Computed values

Experimentally, unstrained MgCl2 (R-3m) has a density of 2.3 g/cm³ (298 K).
Q: What does GGA-PBE give for MgCl₂ (magnesium chloride) in #136 (+2% biaxial strain in the (001) plane)?
A: The lattice parameter a is 6.134 Å, the lattice parameter c is 3.680 Å, the density is 2.284 g/cm³, the average nearest-neighbor distance is 2.490 Å, the shortest Cl nearest-neighbour distance is 2.490 Å and the maximum first-shell bond length around chlorine is 2.660 Å.

Q: What does r²SCAN give for Ru₃Ir₅ in #38 (+2.4% biaxial strain in the (001) plane)?
A: The lattice parameter a is 4.452 Å, the b is 5.588 Å, the lattice parameter c is 9.310 Å, the density is 18.13 g/cm³, the average nearest-neighbor distance is 2.709 Å and the shortest Ir nearest-neighbour distance is 2.708 Å.